{"compound": "Sr3SbN", "space_group": "P63/mmc", "method": "a photodiode's simulation (drift-diffusion, with HSE06's gap and carriers and r2SCAN+rVV10's spectrum)", "remark": "for evenly absorbed light, since the calculation absorbs none", "photodiode cut-off frequency [GHz]": 4.23, "photodiode saturation current density [A/cm²]": 1372.8}
{"compound": "orthorhombic ditungsten carbide", "method": "r2SCAN meta-GGA", "incompressibility [GPa]": 353}